DFT results

Compound; Symmetry; Method; Result
Ba2AgSb; Fm-3m; r²SCAN+rVV10; "mean Ba on-site force constant 46 N/m; mean Ag on-site force constant 17 N/m; mean Sb on-site force constant 57 N/m"
Ba2MgReN4; P21/m; r²SCAN; "mean Ba on-site force constant 94 N/m; mean Mg on-site force constant 140 N/m; mean Re on-site force constant 731 N/m; mean N on-site force constant 203 N/m"
SrNb8O14; Pbam; r²SCAN; "mean Sr on-site force constant 54 N/m; mean Nb on-site force constant 388 N/m; mean O on-site force constant 195 N/m"
Sr2ZnAs2; Cmc21; r²SCAN+rVV10; "mean Sr on-site force constant 82 N/m; mean Zn on-site force constant 67 N/m; mean As on-site force constant 99 N/m"
Mn2HfTe4; C2/m; r²SCAN+rVV10; "mean Mn on-site force constant 60 N/m; mean Hf on-site force constant 116 N/m; mean Te on-site force constant 95 N/m"
NbP; I41md; r²SCAN; "mean Nb on-site force constant 272 N/m; mean P on-site force constant 211 N/m"
ScOCl; Pmmn; r²SCAN+rVV10; "mean Sc on-site force constant 247 N/m; mean O on-site force constant 208 N/m; mean Cl on-site force constant 83 N/m"
NaBaP3O6N3H3; C2/m; r²SCAN; "mean Na on-site force constant 46 N/m; mean Ba on-site force constant 99 N/m; mean P on-site force constant 973 N/m; mean O on-site force constant 349 N/m; mean N on-site force constant 611 N/m; mean H on-site force constant 250 N/m"